## Sr2(CN2)Br2 (space group C2/m)
DFT-r2SCAN results
volume per atom: 23.1 Å^3/atom

## Cs4NiO2Cl3 (space group P21/m)
r²SCAN+U results
volume per atom: 33.6 Å^3/atom